Calculated properties

Compound	Space group	System	Method	Remark	Result
Mn3CoSi4	R3	Fe substituting for Co, 1 in 4	r2SCAN meta-GGA	-	density of states N(E) averaged over approximately E$_{F}$ ± 0.4 eV 0.460 states/eV per atom; DOS spin polarization near E$_{F}$ -47.01 %; total spin magnetic moment of the cell 26.03 Bohr magnetons; maximum spin magnetic moment on a single atom 2.205 Bohr magnetons
CaY2ZrP4	P2/m	Ti substituting for Zr, 1 in 4	GGA-PBEsol	-	density of states N(E) averaged over approximately E$_{F}$ ± 0.4 eV 0.189 states/eV per atom
NbZnF$_{6}$	R-3	neutral Nb vacancy ($\mathrm{V_{Nb}}$), supercell size: 32 atoms	r²SCAN+SOC	-	density of states N(E) averaged over approximately E$_{F}$ ± 0.4 eV 0.768 states/eV per atom
SnCu$_{2}$	P4/nmm	In substituting for Sn ($\mathrm{In_{Sn}}$), 1 out of 8	WC	-	density of states N(E) averaged over approximately E$_{F}$ ± 0.4 eV 0.322 states/eV per atom
Al$_{2}$CuO$_{4}$ spinel	-	Nb substituting for Al ($\mathrm{Nb_{Al}}$), 1 out of 8	HSE06 hybrid DFT	-	density of states N(E) averaged over approximately E$_{F}$ ± 0.4 eV 0.106 states/eV per atom; DOS spin polarization near E$_{F}$ -99.81 %; total spin magnetic moment of the cell 2 Bohr magnetons; maximum spin magnetic moment on a single atom 0.671 Bohr magnetons
Pd$_{12}$W	Im-3	neutral C interstitial ($\mathrm{C_{i}}$), supercell size: 26 atoms	r2SCAN meta-GGA	-	density of states N(E) averaged over approximately E$_{F}$ ± 0.4 eV 0.843 states/eV per atom
Cu2SiTe4	P-42m	Ag substituting for Cu, 1 in 8	GGA-PBEsol	-	density of states N(E) averaged over approximately E$_{F}$ ± 0.4 eV 0.626 states/eV per atom
In$_{3}$AgPdIrY$_{3}$	P3	Sn substituting for In ($\mathrm{Sn_{In}}$), 1 out of 9	r2SCAN meta-GGA	-	density of states N(E) averaged over approximately E$_{F}$ ± 0.4 eV 0.476 states/eV per atom
Ag$_{3}$Au$_{2}$	C2/m	-	GGA-PBEsol	-	density of states N(E) averaged over approximately E$_{F}$ ± 0.4 eV 0.256 states/eV per atom
HfTiCN	Pmm2	neutral antisite Hf on the Ti sublattice ($\mathrm{Hf_{Ti}}$) (next to 4 C and 2 N), supercell size: 32 atoms	HSE06 hybrid DFT	-	density of states N(E) averaged over approximately E$_{F}$ ± 0.4 eV 0.213 states/eV per atom
ZrPd3	I4/mmm	neutral Pd vacancy (site 2 of 2), 32-atom cell	HSE06 hybrid DFT	-	density of states N(E) averaged over approximately E$_{F}$ ± 0.4 eV 0.303 states/eV per atom
Pt$_{3}$RhCa$_{2}$Si$_{4}$	C222	Sr substituting for Ca ($\mathrm{Sr_{Ca}}$), 1 out of 6	HSE06 hybrid DFT	-	density of states N(E) averaged over approximately E$_{F}$ ± 0.4 eV 0.292 states/eV per atom
rock-salt InP	Fm-3m	-	MN12-SX	doubtful: the k-mesh, or the interpolation on it, may be too coarse	density of states N(E) averaged over approximately E$_{F}$ ± 0.4 eV 0.453 states/eV per atom
W$_{3}$Ta$_{13}$	Amm2	-	HSE06 hybrid DFT	-	density of states N(E) averaged over approximately E$_{F}$ ± 0.4 eV 0.934 states/eV per atom
Al$_{5}$Rh$_{4}$Ti	P4/mmm	neutral Ti vacancy ($\mathrm{V_{Ti}}$), supercell size: 40 atoms	GGA-PBEsol	-	density of states N(E) averaged over approximately E$_{F}$ ± 0.4 eV 0.397 states/eV per atom
rock-salt TiC	Fm-3m	Na substituting for Ti ($\mathrm{Na_{Ti}}$), 1 out of 16	r2SCAN meta-GGA	-	density of states N(E) averaged over approximately E$_{F}$ ± 0.4 eV 0.243 states/eV per atom